Simulation summary

cubic BaPdZn3 [Pm-3m, no. 221] by GGA-PBEsol → formation energy -0.28 eV/atom
monoclinic C12H12S4 [P2_1/c, no. 14], under 2 GPa by PET-MAD-S 1.6+D3(BJ) (machine-learned potential) (remark: doubtful: the cell isn't fully relaxed) → lowest optical phonon at the zone centre (negative if imaginary) 26.66 cm⁻¹
trigonal TiVPb2S8 [P-3m1, no. 164], using the TiVSn2S8 cell parameters by r²SCAN → computed band gap 0.00 eV
Sc3Ag2In [P4/mmm], on the lattice of Sc3Zn2In by PET-OMat-S (machine-learned potential) → shear modulus (Hill average) 32.21 GPa, Young's modulus (Hill average) 86.67 GPa, elastic constant C11 115.9 GPa, elastic constant C12 78.40 GPa, elastic constant C13 86.14 GPa, elastic constant C33 107.1 GPa
cubic RuRhPtAl [F-43m, no. 216] by DFT-LDA → density of states within about 0.2 eV of the Fermi level 1.428 states/eV per atom, mean Fermi velocity 2.131 10⁵ m/s
monoclinic Ca2MnBiO6 [C2/m, no. 12] by HSE → computed band gap 0.00 eV
antifluorite K2ReCl6 [Fm-3m] by DFT-LDA (remark: not the ground state) → largest spin moment on one atom 1.670 μB [experimental value: ordered moment 2.7 μB (for Re, neutron diffraction)]
Heusler NbCo2Al by GGA-PBEsol (remark: doubtful: the smearing may have much effect on the result) → magnetic moment 0.50 μB/atom [experimental value: saturation moment per atom 0.338 μB (at 4.2 or 5 K)]
MgTl2CdF6 [P4/mmm], at 12 GPa by GLLB-SC → hole mass (harmonic mean over directions) 0.859 m_e
rhombohedral H6FeO3F3 [R3m, no. 160] by PET-OMat-S (machine-learned potential) (remark: not the ground state; doubtful: it relaxed to a cell whose proportions differ from the given one's by over 8%) → volume 10.6 Å³/atom
trigonal Pt2PdNi3 [P3m1, no. 156] by r²SCAN → magnetic moment 0.59 μB/atom
triclinic BaSrH2Br4 [P1, no. 1], P1 site ordering, fraction of unlike pairs = 58% by GGA-PBEsol → volume 27.3 Å³/atom
tetragonal LaAlOSe2 [P4/nmm, no. 129] by GGA-PBEsol → formation energy -1.96 eV/atom
TiAg6Al5 [Cmmm] by r²SCAN → density 6.982 g/cm³, mean distance to the nearest neighbour 2.789 Å, lattice constant a 4.069 Å, lattice constant b 12.27 Å, lattice constant c 7.906 Å, mean distance from the Ag site to its first shell of neighbours 2.917 Å
hexagonal PuMn2 [P6_3/mmc, no. 194] by GGA-PBEsol (remark: doubtful: the run may have ended in a false, metastable or unconverged electronic or spin state) → magnetic moment 0.14 μB/atom
ScTiCu [P-62m] by r²SCAN → computed band gap 0.00 eV